Q: What does r²SCAN give for P substituting for Si at the (114)[1-10] symmetric tilt grain boundary in C11b MoSi2 (substituting for Si 1.6 Å from the boundary plane, one solute atom per 0.81 nm²) (remark: not checked against measurements)?
A: The bulk-to-segregation-site energy difference for the solute, substitutional in bulk MoSi2 as reference (negative = exothermic segregation) is -0.20 eV.